Computed values

We ran HSEsol on trigonal Pb4Sn2Se5Te in P3m1, no. 156 and found that its calculated largest energy gap near the Fermi level is 0.561 eV and its calculated HOMO-LUMO gap is 0.561 eV.

We ran MACE-MPA-0 (machine-learned potential) on a neutral Mg-on-Cd antisite in MgCdTe2 in C2/m (48-atom cell, from the pure elements) and found that its E_form is -1.02 eV.

We ran HSE06 on a (100) slab of tetragonal VO in P4/nmm, no. 129 (9.8 Å film) and found that its calculated bandgap is 0.00 eV.

When a (010) slab of orthorhombic MoCS in Cmc21, no. 36 (5.0 Å film) is calculated with LDA, the WF is 4.85 eV.